Computed values

gas-phase insertion TS for SiH$_{3}$N(CH$_{3}$)$_{2}$ + SiCl$_{2}$ → CH$_{3}$N(CH$_{3}$)SiH$_{2}$SiHCl$_{2}$, singlet path / ωB97X-D3(BJ) / Si-H distance (breaking bond) 1.75 Å / Si–H Mayer BO (bond being broken) 0.40 / Si–Si bond-forming distance 2.40 Å / Mayer bond order of the forming Si-Si bond 0.70 / r(Si–H) for the bond being formed 1.68 Å / Mayer bond order (MBO) of the Si–H bond being formed 0.52
the transition state of the gas-phase oxidative addition RhCl3 + SiH4 → RhH(SiH3)Cl3, singlet path, step 2 of 2 / ωB97X-D3(BJ) / Si–H separation for the bond that undergoes scission in the reaction 1.72 Å / Mayer bond index of the Si-H bond that the reaction cleaves 0.44 / d(Rh–Si) for the bond formed by the reaction 2.25 Å / MBO(Rh–Si) for the bond formed during the reaction 0.76 / d(Rh–H) for the bond formed by the reaction 1.63 Å / MBO(Rh–H) for the bond formed during the reaction 0.47
gas-phase conversion of SiH(CH$_{3}$)$_{3}$ to Si(CH$_{3}$)$_{3}$(OCH$_{3}$) via protonolysis by CH$_{3}$OH with release of H$_{2}$ / ωB97X-D3(BJ) / d(Si-H) for the reacting bond of reactant 1 1.49 Å / Mayer bond order of the reacting Si-H bond in the first reactant 0.94 / atomic charge of Si in the first reactant from Hirshfeld population analysis 0.36 e / reacting H-O bond distance in reactant 2 0.96 Å / MBO(H–O) for the reacting bond in the second reactant 0.98
second transition state in the aqueous cleavage of the Si-H bond of SiF3-H by HF2⁻, 3 further explicit waters, etchant at 1 mol/L, associative path; at this point: Si-F forms and 2 H transfers / B3LYP-D4/C-PCM / internuclear distance of the scissile Si–H bond to the leaving group 1.479 Å / magnitude of the imaginary vibrational frequency 109 cm-1 / bond-forming Si–F distance 2.267 Å / forming bond–leaving group bond angle 79 degrees
first transition state in the aqueous cleavage of the Si-H bond of Si(OSiH3)3-H (a cluster model of silicon's native oxide) by H2F3⁻, 3 further explicit waters, etchant at 1 mol/L, associative path; at this point: Si-F forms and 2 H transfers / B3LYP-D4/C-PCM / internuclear distance of the scissile Si–H bond to the leaving group 1.459 Å / magnitude of the imaginary vibrational frequency 595 cm-1 / bond-forming Si–F distance 2.523 Å / forming bond–leaving group bond angle 72 degrees
the second transition state in the aqueous cleavage of the Si-H bond of SiH(SiH3)2-H (a cluster model of silicon) by OH⁻, 4 further explicit waters, etchant at 1 mol/L, associative path; at this point: Si-H breaks / B3LYP-D4/C-PCM / internuclear distance of the scissile Si–H bond to the leaving group 2.272 Å / magnitude of the imaginary vibrational frequency 70 cm-1
gaseous SiH4 / PBE0-D3(BJ) / d(Si-H), centre to ligand 1.484 Å / IAO atomic charge at the Si centre 0.46 e / Bader charge of the central Si atom 2.68 e
gas-phase reaction SiCl(CH3)3 + SiH(NH2)3 → SiH(CH3)3 + SiCl(NH2)3, second reactant: a molecular model of a hydride on nitride; surface modeled: silicon nitride / ωB97X-D3(BJ) / length of the new silicon–hydrogen bond in the first reaction product 1.49 Å / Mayer bond order of the first product's new silicon–hydrogen bond 0.94 / Hirshfeld charge q(Si) in the first product 0.36 e / d(Si–Cl) of the new bond in the second product 2.07 Å / Mayer bond index for the Si-Cl bond formed in the second product 1.10 / Hirshfeld charge on Si in the second product 0.44 e